Formula & Case & Method & Remark & Result \\
\hline
reaction TiCpCl3* → TiCpCl2* + Cl* on Si-terminated C54-TiSi2(111) & - & harmonic transition-state theory on rev-vdW-DF2 & this method missed its lab check on barriers & 200 °C forward rate constant, log10(k/s⁻¹) 7.8; 300 °C forward rate constant, log10(k/s⁻¹) 8.5; 400 °C forward rate constant, log10(k/s⁻¹) 9.0; log10(k$_{rev}$/s⁻¹) at 300 °C, per site at unit coverages 6.2; log10 of the reaction probability per gas-surface collision at 300 °C -3.8 \\
trimethylaluminium on clean InP(110) & coverage 0.68 × 10¹⁴ cm⁻², molecular state & rev-vdW-DF2//r²SCAN+rVV10 & the same calculation in r2SCAN+rVV10 missed its lab check & E(adsorbate/surface) − E(surface) − ½E(Al2Me6) -0.75 eV \\
amorphous multicomponent oxide with In, Ga and Zn cations in a mole ratio of 2:1:3 & In atom (bonded to 6 O; 3.68 Å from the defect) at interstitial H (charge -1; as H on metal; nearest metals Zn at 1.6 Å, Zn at 1.7 Å, In at 2.9 Å, In at 3.1 Å and Zn at 3.3 Å) & r²SCAN & not checked against measurements; a learned potential made the glass; usually not the lowest form at this charge; without the cell's charged background, about 0.2 eV higher per unit of positive charge; with the core hole its sign may differ & initial-state contribution to the In 1s binding energy shift from the average over In atoms in the defect-free film 0.13 eV; ΔE$_{B}$(In 1s, initial state) with respect to the same site in the defect-free cell 0.13 eV \\
gas-phase reaction LaCp2(SMe) → LaCp2 + SMe & - & a collision-limit estimate on PBE0-D3(BJ) & not checked against measurements & upper-limit estimate of log10(k$_{∞}$ / s⁻¹) at T = 200 °C -21.5; upper-limit estimate of log10(k$_{∞}$ / s⁻¹) at T = 300 °C -14.6; upper-limit estimate of log10(k$_{∞}$ / s⁻¹) at T = 400 °C -9.8 \\
clean TiN(100) with adsorbed B$_{2}$H$_{6}$ & coverage 0.86 × 10¹⁴ cm⁻², molecular state & r²SCAN+rVV10 & this method missed its lab check & E$_{ad}$ (negative values indicate attraction to the surface) -0.53 eV \\
bilayer of α-In2Se3 (fourfold side down) on α-In2Se3 (fourfold side up) in AcBbA AbBcA stacking & under a normal load of 4 GPa, stacking sequence read from the bottom, uppercase = anion & r²SCAN+rVV10 & not checked against measurements; a layer's own planes slip at some shifts, so it may keep its form only by symmetry & energy (enthalpy) relative to AcBbA BcCaB stacking 351.23 meV per unit cell; interlayer distance between facing atomic planes 3.400 Å \\
polar orthorhombic (Pca21) ZrO2 with Y on 6.25% of the cation sites and compensating vacancies on 1.56% of the O sites & (111) film at -2% biaxial strain, one quasi-random Zr30Y2O63 cell, single domain, axis 1 the long one and 3 along the polarization as counted from fluorite & r²SCAN+rVV10 & not checked against measurements & substrate-clamped piezoelectric constant d$_{33}$,f in the out-of-plane direction -3.87 pm/V \\
Al(CH3)3 adsorbed on the bare W(110) surface & coverage 0.88 × 10¹⁴ cm⁻², molecular state & vdW-DF2 & at best metastable, as a reacted form is lower in r2SCAN+rVV10 & shortest Al(adsorbate)-W(surface) bond length 2.81 Å \\